Calculated properties

Formula, System, Theory, Remark, log10 of the defect diffusivity perpendicular to [-110] in cm²/s at 300 °C
Si-site vacancy at the Si/W-terminated (110) facet of WSi2 (C11b), unreconstructed, RPBE + transition-state theory with r²SCAN vibrations, the same calculation in r2SCAN missed its lab check on pure metals' adatoms; this ideal face wouldn't be stable in equilibrium, -7.1